First-principles data

formula	symmetry	functional	computed band gap [eV]
K2ZrTaO6	Fm-3m	DFT (PBEsol)	0.00